Simulation summary

Compound & Space group & System & Theory & Remark & Result \\
\hline
YGaAl$_2$N$_4$ & C2/m & (010) surface, 7.7 Å slab & DFT (r2SCAN) & - & average nearest-neighbor distance 2.002 Å; film thickness (nucleus to nucleus) 6.538 Å; shortest interatomic distance 1.896 Å \\
InGa3Se2S2 & Pm & sheet, 1 layer & PBE+D3(BJ) & - & average nearest-neighbor distance 2.421 Å; thickness between the outermost atoms 5.248 Å; unit-cell edge length a 3.753 Å; lattice constant b 13.00 Å \\
GaAlPSb & R3m & (11-20) surface, 4.2 Å slab & DFT (PBEsol) & - & average nearest-neighbor distance 2.381 Å; film thickness (nucleus to nucleus) 2.989 Å; shortest interatomic distance 2.291 Å \\
BaFe$_2$PAs & I4mm & (100) surface, 5.8 Å slab & DFT (PBE) & doubtful & average nearest-neighbor distance 2.426 Å; film thickness (nucleus to nucleus) 4.304 Å; shortest interatomic distance 2.113 Å \\
FePdNi$_2$ & I4/mmm & (100) surface, 3.6 Å slab & DFT (PBEsol) & - & average nearest-neighbor distance 2.429 Å; film thickness (nucleus to nucleus) 2.246 Å; shortest interatomic distance 2.400 Å \\
CdSnSeTe & R3m & (11-20) surface, 6.4 Å film & DFT (PBEsol) & - & average nearest-neighbor distance 2.716 Å; film thickness (nucleus to nucleus) 5.324 Å; shortest interatomic distance 2.626 Å \\
D03 Fe$_3$Si & - & (110) surface, 3.9 Å slab & DFT (PBEsol) & - & average nearest-neighbor distance 2.384 Å; film thickness (nucleus to nucleus) 2.220 Å; shortest interatomic distance 2.382 Å \\
CoNi2Si6 & P-3m1 & (11-20) surface, 3.8 Å film & DFT (PBE) & - & average nearest-neighbor distance 2.300 Å; film thickness (nucleus to nucleus) 2.092 Å; shortest interatomic distance 2.281 Å \\